Calculations on an F atom (bonded to Ir of the surface) of the adsorbed product of the step MoF6 → MoF5* + F* on bare (111)-oriented iridium surface (adsorbed at a surface density of 0.98 × 10¹⁴ per cm²) with r2SCAN+rVV10 (remark: the product may have lower forms) yield an adsorbate–surface F–Ir bond length of 1.94 Å and a height h above the top non-H atom of the adsorbate-free slab of 2.0 Å.